First-principles data

Compound, Case, Method, Remark, Isotropic ⁶³Cu hyperfine coupling a [MHz]
low quartz (silica), "Si-site Hf complexed with a Cu interstitial defect, charge +2, spin 1/2, about C1 symmetry, nucleus: Cu with 4 O at 1.89 to 2.24 Å, part of the defect and with the most spin", DD-PBE0 on HSE06 geometries, "transition-metal guests' couplings missed their lab check; much of the isotropic part may be the PAW potential's error; the orbital term is left out, and may be large", -41.3